DFT results

Calculations on Cs2Sr2HfTi2O8F2 (space group Fmm2, No. 42) with r²SCAN+rVV10 yield an atomic volume of 15 A^3/atom.

With hybrid DFT (HSE06), we obtain for Bi12RhTa2ReO28 (space group P1, No. 1) an atomic volume of 15 A^3/atom.

Calculations on LiGdCu8Sb6F48 (space group R-3, No. 148) with DFT (r2SCAN) yield an atomic volume of 14 A^3/atom.

Calculations on CuZr2O5 (space group P21/c, No. 14) with r²SCAN+U+rVV10 yield an atomic volume of 11 A^3/atom.